Computed values

[MGGAC] orthorhombic ordered BaSn0.5Ge0.5 (Amm2, no. 38), (010) facet, 7.7 Å thick film: workfunction = 3.39 eV